Calculated properties

formula & symmetry & theory & Drude plasma frequency [eV] & root mean square (RMS) electron velocity on the Fermi surface [×10⁵ m/s] & product of resistivity and mean free path [×10⁻¹⁶ Ω m²] & minimum plasma energy ħω_p [eV] & maximum plasma frequency [eV] & ρλ product along the best axis [×10⁻¹⁶ Ω m²] \\
\hline
TiNiB & Cmcm, #63 & r²SCAN & 4.40 & 3.73 & 10.5 & 1.58 & 5.35 & 7.29 \\
TiMoIr6 & P-6m2, #187 & r²SCAN & 4.77 & 5.21 & 12.7 & 4.58 & 5.12 & 10.5 \\
PtAuZn & Amm2, #38 & r²SCAN & 5.81 & 10.5 & 15.8 & 4.67 & 6.89 & 11.6 \\
Ba2Ag3SnSb4 & P-4m2, #115 & r2SCAN+rVV10 & 4.33 & 9.50 & 26.9 & 0.78 & 5.27 & 18.4 \\
Sc5As4P & I4/m & r²SCAN & 2.64 & 7.23 & 51.8 & 2.61 & 2.65 & 51.2 \\
LaMgAg2Au4 & R-3m, #166 & r²SCAN & 5.09 & 6.87 & 15.0 & 3.74 & 5.64 & 12.9 \\
V12Rh3Ir & Pmmm & r²SCAN & 3.64 & 3.79 & 14.7 & 3.42 & 3.75 & 13.9 \\
PdIn4 & P4/mmm, #123 & r²SCAN & 7.25 & 10.8 & 10.5 & 7.07 & 7.58 & 9.67 \\